| Crystal | Symmetry | System | Functional | Remark | Result |
|---|---|---|---|---|---|
| Zr2Co2Cu | P4/mbm | (101) surface, 12.2 Å film | hybrid DFT (HSE06) | - | calculated Eg 0.0 eV |
| Sb4Te3SeBr4 | P3m1 | - | DFT (LDA) | - | volume per atom 31 Å³/atom |
| In2TlRbI2Cl2 | P2/m, #10 | - | PET-MAD-S 1.6 (machine-learned potential) | - | volume per atom 40 Å³/atom |
| Pt4SrB | P6/mmm, #191 | Al_Pt defect (6-fold site), 1 in 24 | DFT (r2SCAN) | - | DOS within ~0.4 eV of EF 0.355 states/eV per atom |
| L12 Co3Ti (311) surface | - | 6.4 Å film | r2SCAN+rVV10 | doubtful | net magnetization 0.9 μB/atom |
| Pt11PdHf2Sc2 | I4/mmm, #139 | - | MS0 | - | DOS within ~0.4 eV of EF 0.432 states/eV per atom |
| Sc2CuAuGa2 | Pmc21 | - | DFT (r2SCAN) | - | volume per atom 17 Å³/atom |
| InHfSc2 | P4/mmm, #123 | - | hybrid DFT (HSE06) | - | DOS within ~0.2 eV of EF 0.735 states/eV per atom; average vF 4.005 10⁵ m/s |
| NaP | - | (001)-cut slab, about 10 Å thick, with Cs for the outermost Na | hybrid DFT (HSE06) | - | calculated Eg 0.8 eV |
| Hf2ZrTi2S10 | P3m1 | Bi substituting for Ti (site 1 of 2), 1 in 6 | r2SCAN+rVV10 | - | calculated largest spacing between adjacent energy levels near the Fermi level 0.270 eV; calculated gap between the highest occupied and lowest unoccupied levels 0.000 eV |
| CuBiSF2 | Cmcm | (110) surface, 7.3 Å film | hybrid DFT (HSE06) | - | calculated Eg 3.6 eV |
| Cd4ZnSeTe4 | Cm | - | r2SCAN+D4 | - | mh* (harmonic average over directions) 0.223 m0 |
| SnSeTe | C2 | - | DFT (PBEsol) | - | median ħω of optical transitions 1.589 eV |
| CaMgO2 | Pmmn, #59 | - | DD-RSH-CAM | - | calculated Eg 7.4 eV |
| SnCu2Au2 | P4/mbm, #127 | V_Sn^0 defect, 30-atom cell, from the pure elements | hybrid DFT (HSE06) | doubtful: it includes the strain energy of another functional's geometry | defect formation enthalpy ΔHf 1.0 eV |
| Co2GeSi | R3 | Sb substituting for Ge (site 2 of 2), 1 in 8 | DFT (r2SCAN) | - | a 6.354 angstrom; unit-cell parameter c 15.74 angstrom; average distance from the impurity site to the 13 nearest atoms 2.666 angstrom; volume change per atom 1.981 % |